Computed values

When an ordered monolayer of the phosphonic acid C11H26NO3P (R-PO(OH)2 → RPO3H* + H*, R = 11-aminoundecyl, H* on a surface anion) on bare anatase TiO2(101) (2.58 molecules per nm², 1 per cell) is calculated with rev-vdW-DF2, the number of gauche bonds in the tails is 0 per cell, the mean number of bonds to the surface is 2 per molecule and the mean bond length from the molecule's O to the surface's Ti is 2.01 Å.